Simulation summary

| crystal | system | theory | remark | result |
|---|---|---|---|---|
| pseudomorphic Si0.75Ge0.25(001)-2×1 on the Si lattice (−1.0% strain), with co-adsorbed H on sites surrounding the reaction site | reaction Si2H6(g) → SiH3* + SiH3* (dissociative adsorption) at the two atoms of one dimer (bare Ge and bare Ge), periodic surface cell, 2.36 nm² | transition-state theory on HSE06-D3(BJ)//r2SCAN+rVV10 | r2SCAN+rVV10 missed its lab check on barriers; one random arrangement of the alloy | log10 k_ads→TS (k in s⁻¹) at 800 °C 10.3; log10 k_ads→TS (k in s⁻¹) at 1000 °C 10.5 |
| m-hafnium(IV) oxide | tungsten substituting for hafnium, charge -1, spin 3/2, about C1 symmetry, nucleus: Hf with 7 O at 2.04 to 2.24 Å, 3.15 Å from the atom with the most spin | r2SCAN on HSE06 geometries | hardly checked against measurements for such a metal; the isotropic part lacks core polarization | ¹⁷⁷Hf Fermi contact hyperfine interaction 7.01 MHz; ¹⁷⁷Hf anisotropic hyperfine parameter b (A∥ = a + 2b) 0.18 MHz |